Task: estimate the r2SCAN ΔSCF on r2SCAN+rVV10 geometries result for an O atom (in HI2OTi; bonded to H and Ti, and to Ti of the surface; donating an H bond to O) of the adsorbed product of the step O-TiI3* + H2O → O-TiI2(OH)* + HI (earlier: TiI4 binds at O-H and loses I as HI) on (001)-oriented anatase TiO₂ after surface hydroxylation (4.7 × 10¹⁴ terminal OH groups/cm²) (surface concentration Γ = 0.78 nm⁻²) (remark: not checked against measurements; the real surface's full reconstruction is left out; the product may have lower forms).
Answer: core-level O 1s binding-energy shift (relative to O bonded to 2 H in gaseous H2O) -3.44 eV, initial-state part of the O 1s shift (relative to O bonded to 2 H in gaseous H2O) 0.69 eV and final-state (screening) part of the O 1s shift (relative to O bonded to 2 H in gaseous H2O) -4.13 eV

Task: estimate the HSE06 ΔSCF result for an O atom (bonded to 2 Si at 1.64 to 1.66 Å with an angle of 142°; 3.2 Å from the defect's centre; at the Si/SiO2 interface at the channel's upper face) at interstitial H (charge -1; 2.8 Å into the amorphous SiO2 from the Si/SiO2 interface at the channel's upper face) in a stack of ZrO₂/SiO₂/(001) Si heterostructure (remark: atoms' shifts narrowly missed their lab check; one small model of the interface; atoms move off their sites).
Answer: core-level O 1s binding-energy shift (relative to the same atom without the defect) -0.11 eV

Q: What does r2SCAN ΔSCF give for an O atom (of a hydroxyl; neighbours Zn at 2.03 Å (which has 5 O), Zn at 2.05 Å (4 O), Zn at 2.18 Å (6 O); H at 0.971 Å; 0.97 Å from the defect) at interstitial H (charge -1; as a hydroxyl; nearest metals Zn at 2.4 Å, Zn at 2.5 Å, Zn at 2.5 Å, Zn at 2.6 Å and In at 3.0 Å) in amorphous oxide of In and Zn in the atomic ratio 2:1 (remark: a learned potential made the glass; it may ionize in a larger cell; metals trap two of the electrons, and in HSE06 such forms are almost never as stable as charge +1; without the cell's charged background, about 0.2 eV higher per unit of positive charge)?
A: The core-level O 1s binding-energy shift (relative to its element's mean in the defect-free film) is 0.80 eV.

Q: What does PBEsol ΔSCF on r2SCAN geometries give for a Ga–Y defect pair (Ga_{Al}–Y_{Al}) in alpha-alumina (charge 0, atom: O with 2 Al at 1.83 to 1.85 Å, 1 Ga at 2.04 Å and 1 Y at 2.28 Å, 2.0 Å from the defect) (remark: such values missed their lab check)?
A: The core-level O 1s binding-energy shift (relative to the perfect crystal) is -0.50 eV.

Task: estimate the r2SCAN ΔSCF result for an O atom (of a hydroxyl; neighbours In at 2.13 Å (which has 6 O), In at 2.29 Å (6 O), In at 2.31 Å (5 O); H at 0.989 Å; 0.99 Å from the defect) at interstitial H (charge +1; as a hydroxyl; nearest metals In at 2.3 Å, In at 2.6 Å, In at 2.7 Å, In at 2.7 Å and Ga at 3.0 Å) in amorphous oxide of In and Ga in the atomic ratio 2:1 (remark: a learned potential made the glass; without the cell's charged background, about 0.2 eV higher per unit of positive charge).
Answer: core-level O 1s binding-energy shift (relative to its element's mean in the defect-free film) 1.14 eV

Task: estimate the HSE06 ΔSCF result for an O atom (bonded to 2 Si at 1.62 to 1.66 Å with an angle of 135°; 3.5 Å from the defect's centre; 0.5 Å into the amorphous SiO2 from the interface) at a Si dangling bond (backed by three Si, a centre of the Pb family) (charge -1; 0.7 Å into the Si from the interface) in a stack of SiO2 on Si(111) (remark: atoms' shifts narrowly missed their lab check; one small model of the interface).
Answer: core-level O 1s binding-energy shift (relative to the same atom without the defect) -0.49 eV

Q: What does HSE06 ΔSCF on r2SCAN geometries give for an O atom (neighbours Ga at 1.84 Å (which has 4 O), Zn at 1.88 Å (4 O), Zn at 1.94 Å (3 O); 2.67 Å from the defect) at an O vacancy holding one H (charge -1; as H on metal; the missing O was bonded to 2 In and 1 Ga; nearest metals Zn at 1.6 Å, Ga at 1.7 Å, In at 2.3 Å, In at 2.5 Å and In at 3.7 Å) in amorphous InGaZnO_x (In/Ga/Zn molar ratio 1/2/1) (remark: not checked against measurements; a learned potential made the glass; metals trap two of the electrons, and in HSE06 such forms are almost never as stable as charge +1; without the cell's charged background, about 0.2 eV higher per unit of positive charge)?
A: The core-level O 1s binding-energy shift (relative to its element's mean in the defect-free film) is -0.52 eV.

Task: estimate the RPBE ΔSCF on r2SCAN+rVV10 geometries result for an O atom (in C5HF4O2; bonded to C, and to 3 Ti of the surface; one of 2 alike) of reacted hexafluoroacetylacetone (enol) (split into C5HF4O2 (on Ti), 2 × F (on Ti) and H (on Ti)) on bare Ti(0001) (coverage 0.84 per nm²) (remark: not checked against measurements; other products may be lower).
Answer: core-level O 1s binding-energy shift (relative to O bonded to C in gaseous Hhfac, after adding the adsorbate-free surface's work function) -1.77 eV